Computed values

OH-terminated α-cristobalite SiO2(101) with 4.9 single Si-OH groups per nm², band of the O-H stretch of OH bonded to Hf and Si (one mode per cell) at the reacting site after the step O-H* + HfCp(NMe2)3 → O-Hf(NMe2)3* + CpH, cell area 1.6 nm² by r2SCAN+rVV10 (remark: such values missed their lab check in r2SCAN+rVV10; the product may have lower forms) → wave number (harmonic) 3711 1/cm, band position with Morse anharmonic correction 3519 1/cm, ω_harm (D in place of H) 2702 1/cm